Simulation summary

Within r²SCAN ΔSCF on r²SCAN+rVV10 geometries, a C atom (bonded to H, C and N, and to Ta of the surface; one of 2 alike) of intact adsorbed pyrrole on distorted cubic TaN(100) without adsorbates (0.65 nm⁻² coverage) (remark: its lab check passed, but had no case like this; the thin slab distorts; the surface is metastable, as it has a lower form; the slab is probably too thin, so it may be 0.4 eV off) is found to have a C 1s BE (vs. EF, one-point calibration to experiment) of 284.99 eV.

Within HSE06 ΔSCF on r²SCAN+rVV10 geometries, a C atom (in C6H14N; bonded to 3 H and C; C-C 1.54 Å; one of 2 alike) of the adsorbed product of the step SiH3(NiPr2) → SiH3* + NiPr2* on bare AlN(10-10) surface (1.08 nm⁻² coverage) (remark: its lab check passed, but had no case like this; the product may have lower forms) is found to have a binding energy Eb of the carbon 1s level with respect to the vacuum level of the surface without adsorbates (calibrated to one measured line) of 289.81 eV.

Within PBEsol ΔSCF on r²SCAN+rVV10 geometries, a C atom (bonded to 3 H and Ga; C-Ga 1.99 Å) of intact adsorbed GaMe3 on β-Si3N4(10-10) with 4.5 NH2 and 4.5 NH per nm² (coverage 0.76 per nm²) (remark: its lab check passed, but had no case like this) is found to have a binding energy Eb of the carbon 1s level with respect to the vacuum level of the surface without adsorbates (calibrated to one measured line) of 287.63 eV.

Within r²SCAN ΔSCF on r²SCAN+rVV10 geometries, a C atom (bonded to H and 2 C; one of 5 alike) of intact adsorbed aniline on bare amorphous Al2O3 (coverage 0.90 per nm²) (remark: one small patch, and a learned potential made the glass) is found to have a binding energy Eb of the carbon 1s level with respect to the vacuum level of the surface without adsorbates (calibrated to one measured line) of 290.85 eV.

A C atom (in a molecule with no bond to the surface; bonded to 3 H and N; one of 2 alike) of intact adsorbed SiMe3(NMe2) on Ru(0001) with 1 ML of H in fcc sites (0.99 nm⁻² coverage) was studied in RPBE ΔSCF on r²SCAN+rVV10 geometries (remark: its lab check passed, but had no case like this), where its C 1s BE (vs. EF, one-point calibration to experiment) equals 285.08 eV.

A C atom (bonded to 3 H and C; one of 2 alike) of intact adsorbed iPrOH on fluorinated wurtzite ZnO(10-10) with 11.9 F per nm² (0.75 nm⁻² coverage) was studied in HSE06 ΔSCF on r²SCAN+rVV10 geometries (remark: its lab check passed, but had no case like this; the surface is metastable, as it has a lower form; a bond of the surface opens), where its binding energy Eb of the carbon 1s level with respect to the vacuum level of the surface without adsorbates (calibrated to one measured line) equals 291.19 eV.

Within RPBE ΔSCF on r²SCAN+rVV10 geometries, a C atom (in CH3N; bonded to 3 H and N) of the adsorbed product of the step NMe2* → NMe* + CH3* (earlier: NMe2 is adsorbed alone) on bare Cu(111) (coverage 1.14 per nm²) (remark: its lab check passed, but had no case like this; the product may have lower forms) is found to have a C 1s BE (vs. EF, one-point calibration to experiment) of 284.99 eV.

Within r²SCAN ΔSCF on r²SCAN+rVV10 geometries, a C atom (in a molecule with no bond to the surface; bonded to 3 H and N; one of 2 alike) of intact adsorbed HNMe2 on Si(100)-(2×1), with one OH and one H on each dimer, and every OH on the same side of the row (coverage 0.85 per nm²) (remark: the surface is metastable, as it has a lower form) is found to have a binding energy Eb of the carbon 1s level with respect to the vacuum level of the surface without adsorbates (calibrated to one measured line) of 290.44 eV.

Within RPBE ΔSCF on r²SCAN+rVV10 geometries, a C atom (in C3NiO3; bonded to O and Ni) of the adsorbed product of the step Ni(CO)4 → Ni(CO)3* + CO* on pristine W(110) (0.88 nm⁻² coverage) (remark: its lab check passed, but had no case like this; the product may have lower forms) is found to have a C 1s BE (vs. EF, one-point calibration to experiment) of 285.80 eV.

Within r²SCAN ΔSCF on r²SCAN+rVV10 geometries, a C atom (in a molecule with no bond to the surface; bonded to 2 H, N and C; one of 2 alike) of intact adsorbed HNEt2 on α-cristobalite SiO2(101) slab with single (Q3) silanols at a coverage of 4.9 nm⁻² (0.61 nm⁻² coverage) (remark: its lab check passed, but had no case like this; at best metastable, as a reacted form is lower) is found to have a binding energy Eb of the carbon 1s level with respect to the vacuum level of the surface without adsorbates (calibrated to one measured line) of 291.43 eV.

Within PBEsol ΔSCF on r²SCAN+rVV10 geometries, a C atom (in C5H12CuSi; bonded to 2 H, C and Cu) of the adsorbed product of the step O-H* + Cu(hfac)(vtms) → O-Cu(vtms)* + Hhfac (vtms = vinyltrimethylsilane) on hydroxylated monoclinic HfO2(-111), with 2.3 terminal OH and 2.3 bridging OH per nm² (coverage 0.76 per nm²) (remark: its lab check passed, but had no case like this; the product may have lower forms) is found to have a binding energy Eb of the carbon 1s level with respect to the vacuum level of the surface without adsorbates (calibrated to one measured line) of 289.86 eV.

Within r²SCAN ΔSCF on r²SCAN+rVV10 geometries, a C atom (in CH3; bonded to 3 H, and to Ti of the surface) of the adsorbed product of the step AlMe2Cl → AlMeCl* + Me* on bare TiN(100) surface (0.86 nm⁻² coverage) (remark: its lab check passed, but had no case like this; the program warned about the relaxation's electronic state; the product may have lower forms) is found to have a C 1s BE (vs. EF, one-point calibration to experiment) of 282.93 eV.

Within PBEsol ΔSCF on r²SCAN+rVV10 geometries, a C atom (bonded to H and 2 C, and to 2 Mo of the surface; C-C 1.48 to 1.52 Å, C-surface Mo 2.24 to 2.61 Å) of intact adsorbed CoCp2 on pristine Mo(110) (0.89 nm⁻² coverage) (remark: its lab check passed, but had no case like this; partly dissociated, with a bond stretched by over 18%) is found to have a C 1s BE (vs. EF, one-point calibration to experiment) of 284.23 eV.

A C atom (in C10H9Co2O4; bonded to C, and to 3 Ir of the surface) of reacted dicobalt hexacarbonyl tert-butylacetylene (split into C10H9Co2O4 (on Ir), 2 × CO (on Ir) and H (on Ir)) on pristine Ir(111) (0.63 nm⁻² coverage) was studied in RPBE ΔSCF on r²SCAN+rVV10 geometries (remark: its lab check passed, but had no case like this; other products may be lower), where its C 1s BE (vs. EF, one-point calibration to experiment) equals 284.18 eV.

Within r²SCAN ΔSCF on r²SCAN+rVV10 geometries, a C atom (bonded to O and W; one of 6 alike) of intact adsorbed W(CO)6 on hydroxylated monoclinic ZrO2 (-111) facet with 4.5 μ-OH groups per nm² (0.75 nm⁻² coverage) (remark: its lab check passed, but had no case like this; less sure, as electrons probably drifted into a level that the hole pulls down) is found to have a binding energy Eb of the carbon 1s level with respect to the vacuum level of the surface without adsorbates (calibrated to one measured line) of 292.77 eV.

Within PBEsol ΔSCF on r²SCAN+rVV10 geometries, a C atom (bonded to 3 H and B) of intact adsorbed BMe3 on clean C54-TiSi2(001) (0.64 nm⁻² coverage) (remark: its lab check passed, but had no case like this; the thin slab distorts; the surface is metastable, as it has a lower form; a bond of the surface opens) is found to have a C 1s BE (vs. EF, one-point calibration to experiment) of 284.08 eV.